| crystal | case | method | remark | Bader charge of Ar [e] | largest displacement of an atom of the glass [Å] | strain energy of the glass [eV] |
|---|---|---|---|---|---|---|
| MgSiO3 in the amorphous state | one Ar atom, at one cell's bottleneck, in a ring of 3 Mg, 3 Si and 6 O atoms, centred 2.03 Å from the nearest atom of the undisturbed glass, closest contact Ar to O 2.60 Å, at the transition state | r²SCAN+rVV10 | a learned potential made the glass; bonds of the glass change; one of the path's saddles is unconfirmed, so the barrier may be too low; a lower path may be missing | -0.06 | 1.96 | 2.92 |